First-principles data

Crystal & Symmetry & Functional & Linear specific heat coefficient [mJ/(mol K²)] \\
\hline
LiPbSn2 & P4/mmm, No. 123 & PBEsol with the coupling to phonons & 6.58 \\